compound; symmetry; case; functional; remark; specific surface energy [J/m2]
Zn4Ru (110); I4/m, No. 87; t_film = 8.8 Å; r2SCAN; -; 1.1
CuCo2Ru (100); I-4m2, No. 119; t_film = 7.0 Å; HSE06; doubtful: it includes the strain energy of another functional's geometry; 2.0
FeRuP4 (110); P2/m, No. 10; t_film = 4.9 Å; r2SCAN; -; 1.0
Pb4STe3; C2/m; (100) surface, 21.8 Å film; rSCAN; doubtful: it includes the strain energy of another functional's geometry; 0.4
Ga4Ti2Ca (100); I4/mmm, No. 139; t_film = 6.8 Å; PBEsol; -; 1.6
LiC2HO2 (010); P-1, No. 2; t_film = 4.7 Å; PET-OMAD-S (machine-learned potential); -; 0.3
In2S2Se (001); C2/c, No. 15; t_film = 6.0 Å; TM; doubtful: it includes the strain energy of another functional's geometry; 0.4
Ca8Y; I4/mmm; (001) surface, 8.2 Å film; SevenNet-0 (machine-learned potential); -; 0.3
Hf2CN4 (10-11); P-3m1, No. 164; t_film = 14.2 Å; rMS-RPBEl; doubtful: it includes the strain energy of another functional's geometry; 0.8
MoW5Ta6 (010); Immm, No. 71; t_film = 6.8 Å; PET-OMAD-S (machine-learned potential); -; 3.1
Ru2SrGeAs (100); I4mm, No. 107; t_film = 8.5 Å; PBEsol; -; 1.7
Al2MgBa2As4 (010); C2/m, No. 12; t_film = 6.1 Å; r2SCAN; doubtful: the cell's symmetry or starting geometry may have kept it from a lower structure; 0.9
cotunnite-type MnF2; Pnma; (001) surface, 3.4 Å film; vdW-DF2; "not the ground state; doubtful: it includes the strain energy of another functional's geometry"; 0.2
iron(II) fluoride (FeF2); C2/m, No. 12; (110)-oriented surface, t_film = 9.2 Å; PBEsol; not the ground state; 0.3
Cs2GeCl4Br2 (100); I4/mmm, No. 139; t_film = 11.1 Å; HSE06; -; 0.1
CaSb (10-10); P63/mmc, No. 194; t_film = 12.3 Å; PET-MAD-S 1.6 (machine-learned potential); doubtful: the cells may differ in a second way, such as a distortion that only some of them made, so their differences needn't come from the stated change; 0.6
RhRuMgSi (110); F-43m, No. 216; t_film = 6.3 Å; r2SCAN+SOC; doubtful: it includes the strain energy of another functional's geometry; 1.9
TiWSi2C4 (11-20); P3m1, No. 156; t_film = 7.9 Å; r2SCAN+SOC; doubtful: it includes the strain energy of another functional's geometry; 2.2
Mn7Zr6 (10-11); R-3m, No. 166; t_film = 4.2 Å; HISS; doubtful: it includes the strain energy of another functional's geometry; 2.0
AlCu2Pt (110); F-43m, No. 216; t_film = 4.2 Å; HSE06; doubtful: it includes the strain energy of another functional's geometry; 1.4
LaYNiCu; Amm2; (010) surface, 11.3 Å film; r2SCAN+rVV10; -; 1.3
Sc3Ga; P63/mmc; (0001) surface, 9.8 Å film; LDA; doubtful: it includes the strain energy of another functional's geometry; 1.4
Al2MoNb3C2 (11-20); P3m1, No. 156; t_film = 6.1 Å; HSE06; doubtful: it includes the strain energy of another functional's geometry; 2.8
Mn5Co; P-62m; (10-10) surface, 14.7 Å film; vdW-DF3-opt2; doubtful: it includes the strain energy of another functional's geometry; 3.6